At the PBEsol on HSE06 geometries level, W on the Hf site next to an O vacancy defect in monoclinic HfO2 [P2_1/c] (charge +1, spin 1/2, on the O site with 4 Hf at a mean 2.20 Å, about C1 symmetry, nucleus: O with 1 W at 1.94 Å and 2 Hf at 2.13 to 2.16 Å, 1.94 Å from the atom with the most spin) shows a Fermi contact hyperfine coupling a_iso of ¹⁷O of 2.61 MHz, a uniaxial hyperfine constant b of the oxygen-17 nucleus (A∥ = a + 2b) of -7.48 MHz and a spin density integrated over the atom's Voronoi cell of 0.059 electrons.